Simulation summary

SrCu2Ga2 in P4/nmm, tetragonal was studied in r2SCAN meta-GGA (remark: metallic, and in good metals electrons carry most of the heat), where its K/G equals 2.93, its longitudinal acoustic velocity equals 4.01 km/s, its transverse sound velocity equals 1.94 km/s, its vm equals 2.18 km/s, its T_Debye equals 244 K and its amorphous limit of the lattice thermal conductivity equals 0.62 W/m-K.
TiV3O8 in P1, triclinic was studied in r²SCAN+U, where its root-mean-square displacement of titanium atoms along a at 298 K equals 0.059 Å, its RMS atomic displacement (Ti, b axis, 298 K) equals 0.062 Å, its Ti c-axis RMS displacement at 298 K equals 0.061 Å, its root-mean-square displacement of vanadium atoms along a at 298 K equals 0.061 Å, its RMS atomic displacement (V, b axis, 298 K) equals 0.060 Å and its V c-axis RMS displacement at 298 K equals 0.062 Å.
Within r²SCAN+rVV10, Rb6AuI2Br3 in C2/m, monoclinic is found to have an EFG tensor eigenvalue Vzz for Au of 1.70 ×10²¹ V/m², an EFG asymmetry (Au) of 0.69, a size of the Au NMR quadrupolar coupling CQ of 22.5 MHz and a highest Au NQR frequency of 12.1 MHz.
Within r²SCAN+U, Ba2SrCu2HgO6 in P4/mmm, tetragonal is found to have an EFG tensor eigenvalue Vzz for Hg of -78.9 ×10²¹ V/m², an EFG asymmetry (Hg) of 0.00, a size of the Hg NMR quadrupolar coupling CQ of 739 MHz and a highest Hg NQR frequency of 369 MHz.
Within r²SCAN+rVV10 with HSE06 band edges, an As antisite on the Cu site (As_Cu) in CuAsO4 in C2/m, monoclinic (Δμ from equilibrium with the host's decomposition products) (remark: further charges may be stable) is found to have a formation energy in the +2 charge state with the Fermi level at the valence band maximum of -0.74 eV and a formation energy in the +1 charge state with the Fermi level at the valence band maximum of 0.56 eV.
Within r²SCAN+SOC, NiPt6Cu in C2/m, monoclinic is found to have a local orbital moment on Ni with [−0.70 0 1] as the spin quantisation axis of 0.022 μB, a local orbital moment on Cu with [−0.70 0 1] as the spin quantisation axis of -0.005 μB and a m_orb(Ni) for M ∥ b of 0.006 μB.
Within r2SCAN meta-GGA, Sr2CaAg in P4mm, tetragonal is found to have a total magnetic moment per atom of 0.01 μ_B/atom.
Mo on V's site in SrV2O6 in C2/m (in the growth that favours it most) was studied in r²SCAN with HSE06 band edges (remark: The perfect crystal gains by a distortion that a defect or a carrier set off in another calculation, so it is probably unstable at 0 K, and these numbers are for the undistorted form), where its formation energy with the Fermi level at midgap equals -0.54 eV.
Co5Ni6Pt in Cmmm, orthorhombic was studied in r²SCAN+SOC, where its mL(Pt) with spins along the c direction equals 0.111 μB and its m_orb(Pt) for M ∥ b equals 0.120 μB.
Within r²SCAN+SOC, LuMn4Al8 in I4/mmm is found to have a MAE/V of -0.22 MJ/m³ and a magnetocrystalline anisotropy energy of -0.067 meV per magnetic atom.
the titanium nitride (110)/1L tin monosulfide junction was studied in r²SCAN+rVV10 (remark: the sheet didn't stay whole), where its sheet-to-surface distance equals 1.991 Å.
Within HSE06+SOC, holes in NaZnAs in P4/nmm is found to have a maximum S²σ/τ at 300 K for abs(S) ≥ 100 μV/K of 17 ×10¹⁰ W/(m K² s).